According to rev-vdW-DF2 on r2SCAN+rVV10 geometries, one H2 molecule in a-WO3 (remark: not checked against measurements; a learned potential made the glass; its cells are open ones, with large voids; in some cells a lower path may be missing, or a structure isn't fully relaxed, or the top is approximate, as no saddle converged) has a median of ETS − E_min for diffusion over 3 cells (TS: highest point of the easiest path through the glass, min: lowest-energy site) of 0.04 eV.